Computed values

Formula; Symmetry; Case; Method; DOS within ~0.2 eV of EF [states/eV per atom]
tetragonal BaIr₂Sn₂; P4/nmm; (100)-oriented surface, film thickness 9.1 Å; rev-vdW-DF2; 0.603
tetragonal Mg₄Au₃Ga; P4/mmm; (110)-oriented surface, film thickness 11.6 Å; r²SCAN+SOC; 0.320